First-principles data

According to DFT-HSE06, the (Ge_Zr–Ti_Zr) defect complex in m-ZrO2 (charge +1, spin 1/2, about C1 symmetry, nucleus: O with 1 Ti at 2.02 Å, 2 Zr at 2.23 to 2.35 Å and 1 O at 2.30 Å, with the most spin) (remark: a lower, rearranged state exists) has a net p spin on the atom (in its PAW sphere) of 0.600 electrons.

At the rev-vdW-DF2 level, Rh-substituted hexagonal MoSi2(10-11) (one Mo site, 1.7 Å below the Si-terminated surface) shows a height of Rh above the clean surface's top atoms of -1.92 Å, a displacement of Rh from the lattice site of 0.26 Å, a distance from Rh to the nearest Si of 2.44 Å, a Bader charge of Rh of -0.82 e and a largest displacement of a host atom of 0.22 Å.

According to ωB97M-V//ωB97X-D3(BJ), the gas-phase oxidative addition Rh(CH2CHCH2)(CO)2 + SiH4 → RhH(CH2CHCH2)(SiH3)(CO)2 (remark: this method missed its lab check on activation energies; a lower saddle may exist; part of the path wasn't followed, so the barrier may be higher) has a transition-state enthalpy at 298 K (relative to the separated reactants, singlet path) of 7.2 kJ/mol.

At the rev-vdW-DF2 level, AlH(CH3)2* → AlH(CH3)* + CH3* on the Al/Ir-terminated IrAl(110) surface with 3.9 preadsorbed Al atoms/nm² (A = 1.02 nm²) (remark: this method missed its lab check on clean surfaces' barriers; it may split as it lands; the saddle is mainly another motion than the bond's breaking) shows an activation barrier from the adsorbed reactant of 0.66 eV.

According to HSE06 on r2SCAN geometries, an O atom (bonded to 2 In and 1 Ga; 3.36 Å from the defect) at interstitial H (charge -1; as a hydroxyl; nearest metals Ga at 2.3 Å, In at 2.6 Å, In at 2.8 Å, Ga at 3.0 Å and In at 3.3 Å) in a-InGaO (In:Ga = 3:1) (remark: such values missed their lab check; a learned potential made the glass; the structure isn't a minimum in HSE06; it may ionize in a larger cell; metals trap two of the electrons, and in HSE06 such forms are almost never as stable as charge +1; includes a lasting rearrangement of the glass) has a quadrupole coupling C_Q of ¹⁷O of 6.67 MHz.

According to rev-vdW-DF2, 5-atom Al cluster on H-passivated Si(111) with one H per surface Si atom (lowest total energy among the structures sampled, no cluster-surface reaction) (remark: the same calculation in r2SCAN+rVV10 missed its lab check; the intact adatom is only metastable; a larger cell may hold a lower, longer shape; rests on an intact structure that is metastable against reacting with the surface; the heaped form may be barely stable, or a saddle) has a binding energy per atom against isolated adatoms (positive if bound) of 0.98 eV.

According to ωB97M-V/SMD//B3LYP-D4, the third transition state in the aqueous cleavage of the Ge-Si bond of Ge(OH)2-Si on an edge of a ten-atom cage cut from silicon and capped with H, as on a (100) face, with Si elsewhere (a cluster model of SiGe) by OH⁻ (3 further explicit waters, etchant at 1 mol/L, associative path; at this point: H transfer) has an intrinsic atomic orbital charge on the central Ge of 1.32 e and an intrinsic atomic orbital charge on the leaving Si of -0.15 e.

According to r2SCAN-D4/SMD//B3LYP-D4, the aqueous cleavage of the Si-C bond of SiF3-CF3 (a cluster model of a low-k film, as made or after a plasma) by HF2⁻ (3 further explicit waters, etchant at 1 mol/L, associative path) (remark: this method missed its lab check) has a Gibbs energy of the first intermediate relative to the separated reactants (adduct, 25 °C) of -74.8 kJ/mol, a Gibbs energy of the second transition state relative to the separated reactants (Si-F forms and 2 H transfers, 25 °C) of -64.4 kJ/mol, a Gibbs energy of the second intermediate relative to the separated reactants (adduct, 25 °C) of -103.6 kJ/mol, a Gibbs energy of the third transition state relative to the separated reactants (Si-C breaks and 2 H transfers, 25 °C) of 0.1 kJ/mol and a Gibbs energy of the product complex relative to the separated reactants (25 °C) of -204.6 kJ/mol.

At the HSE06 on r2SCAN+rVV10 geometries level, antipolar orthorhombic (Pbca) ZrO2 with Sr on 6.25% of the cation sites and Ta on 12.5% of the cation sites (stress-free, one quasi-random Zr26Ta4Sr2O64 cell) (remark: not checked against measurements) shows a highest filled level relative to the polar Pca21 phase's (aligned at the anions) of 0.37 eV and a lowest empty level relative to the polar Pca21 phase's (aligned at the anions) of -0.18 eV.

At the DFT-HSE06 level, the Ni_Ga defect in GaAlSb2 (space group P-4m2) (alloy with ordered site occupancies) (remark: this method missed its lab check) shows a highest stable charge of 0.00 e.

At the DFT-PBEsol level, a single Pt adatom on one layer of pseudomorphic Ru on Pt(111) (remark: the added element's arrangement is assumed) shows a distance to the nearest Ru atom (at its lowest site) of 2.46 Å, a height above the clean surface's outermost atom (at its lowest site) of 1.60 Å, a Bader charge (at its lowest site) of -0.35 e, a magnitude of its Hirshfeld spin moment (at its lowest site) of 0.00 μB and an energy in the hcp hollow less that in the fcc hollow of -0.070 eV.

At the PBEsol on HSE06 geometries level, N on O's site next to Zr on Hf's site in monoclinic HfO2 (space group P21/c) (charge +2, spin 1/2, on the O site with 3 Hf at a mean 2.08 Å, about C1 symmetry, nucleus: N with 1 O at 1.38 Å, 1 Zr at 2.15 Å and 1 Hf at 2.24 Å, part of the defect and with the most spin) shows an isotropic ¹⁴N hyperfine coupling a of 22.3 MHz, an axial ¹⁴N hyperfine coupling b (A∥ = a + 2b) of 35.5 MHz, a quadrupole coupling eQVzz/h of ¹⁴N of -6.41 MHz and a net spin on the atom (in its Voronoi cell) of 0.698 electrons.

At the TASK level, an O vacancy near the interface of HfO2/SiO2 on Si0.75Ge0.25(001) strained to Si (2.5 Å into the amorphous SiO2 from interface 1, the upper (001) face of Si0.75Ge0.25 against SiO2, at a site bonded to 2 Si) (remark: one site in one model; shallow levels aren't counted) shows a stable charge across the gap of Si0.75Ge0.25 of 0.00 e.

According to DFT-PBEsol, rock salt AlN with P on 4.17% of the anion sites (Al48P2N46 supercell, zero stress) (remark: the same calculation in r2SCAN+rVV10 missed its lab check) has an energy relative to the wurtzite phase of 297.7 meV per formula unit.

At the HSE06 ΔSCF on r2SCAN+rVV10 geometries level, a Cl atom (in Cl4W; bonded to W; one of 4 alike) of the adsorbed product of the step O-H* + O-WCl5* → (O)2WCl4* + HCl (earlier: WCl6 binds at O-H and loses Cl as HCl) on am-SiO2 with a surface OH concentration of 4.1 per nm² (θ = 0.69 nm⁻²) (remark: its lab check passed, but had no case like this; one small patch, and a learned potential made the glass; the surface is metastable, as it has a lower form; the product may have lower forms; less sure, as electrons probably drifted into a level that the hole pulls down) shows a core-level Cl 2p3/2 binding energy (from the vacuum level of the adsorbate-free surface, calibrated to one measured line) of 204.79 eV.

According to r2SCAN with semicore states, an O atom (bonded to 1 Ga and 3 Zn at 1.93 to 2.00 Å) in a-GaZnO (Ga:Zn = 1:1) (sample 5, generated by quenching, no defect introduced) (remark: such values missed their lab check; a learned potential made the glass) has a quadrupole coupling C_Q of ¹⁷O of 3.29 MHz.